Calculated properties

r2SCAN+rVV10 gives CsYZnBr6 [P312] a VB1–VB2 splitting of 0.00 eV.
r2SCAN predicts that Cd1 H5 K2 Rb1 [I4/mcm, #140] has a VB1–VB2 splitting of 0.43 eV.